Simulation summary

When AlP (100) (F-43m) with a Sr3Ti2O7 (001) (I4/mmm) overlayer is calculated with r2SCAN+rVV10 with HSE06 band edges, the valence-band offset (Sr3Ti2O7 minus AlP) is -2.37 eV and the conduction-band offset (Sr3Ti2O7 minus AlP) is -1.18 eV.
When BeSe (110) (F-43m) with a CuCl (110) (F-43m) overlayer is calculated with r2SCAN+rVV10 (remark: this method missed its lab check), the valence-band offset (CuCl minus BeSe) is 0.72 eV and the conduction-band offset (CuCl minus BeSe) is -1.33 eV.
We ran r2SCAN+rVV10 with HSE06 band edges on InAs (110) (F-43m) with a CuI (110) (F-43m) overlayer (remark: not checked against measurements) and found that its valence-band offset (CuI minus InAs) is -0.26 eV and its conduction-band offset (CuI minus InAs) is 2.01 eV.
We ran r2SCAN+rVV10 with HSE06 band edges on I4/mmm BaO2(001) on Pnma La2TiO5(001) and found that its valence-band offset (BaO2 minus La2TiO5) is 0.60 eV and its conduction-band offset (BaO2 minus La2TiO5) is -0.63 eV.
When Cmcm InPO4(010) on Pmn21 Ag3PS4(110) is calculated with r2SCAN+rVV10 with HSE06 band edges, the valence-band offset (InPO4 minus Ag3PS4) is -4.18 eV and the conduction-band offset (InPO4 minus Ag3PS4) is -1.95 eV.
We ran r2SCAN+rVV10 with HSE06 band edges on ZrSiO4 (110) (I41/amd) with a ScAl3N4 (010) (Cm) [wurtzite (11-20)] overlayer and found that its valence-band offset (ScAl3N4 minus ZrSiO4) is 2.18 eV and its conduction-band offset (ScAl3N4 minus ZrSiO4) is 0.73 eV.
When Nb2O5 (100) (C2/c) with a MgB7 (011) (Imma) overlayer is calculated with r2SCAN+rVV10 with HSE06 band edges, the valence-band offset (MgB7 minus Nb2O5) is 2.52 eV and the conduction-band offset (MgB7 minus Nb2O5) is 0.57 eV.
When PbSe (100) (Fm-3m) with an In4Te3 (010) (Pnnm) overlayer is calculated with r2SCAN+rVV10 with HSE06 band edges, the valence-band offset (In4Te3 minus PbSe) is 0.24 eV.
When P-4m2 InGaAs2(100) [zincblende (110)] on R-3m Ba2NF(10-14) is calculated with r2SCAN+rVV10 with HSE06 band edges, the valence-band offset (InGaAs2 minus Ba2NF) is 0.46 eV and the conduction-band offset (InGaAs2 minus Ba2NF) is -0.82 eV.
When Fm-3m CeO2(111) on P41212 TeO2(110) is calculated with r2SCAN+rVV10 with HSE06 band edges, the valence-band offset (CeO2 minus TeO2) is -0.96 eV and the conduction-band offset (CeO2 minus TeO2) is -1.61 eV.
When LaScO3 (100) (Pnma) with a La2Si2O7 (011) (P21/c) overlayer is calculated with r2SCAN+rVV10 with HSE06 band edges, the valence-band offset (La2Si2O7 minus LaScO3) is -0.81 eV and the conduction-band offset (La2Si2O7 minus LaScO3) is 0.30 eV.
When Ba2PCl (10-14) (R-3m) with a CuPN2 (101) (I-42d) overlayer is calculated with r2SCAN+rVV10 with HSE06 band edges, the valence-band offset (CuPN2 minus Ba2PCl) is -0.46 eV and the conduction-band offset (CuPN2 minus Ba2PCl) is 1.02 eV.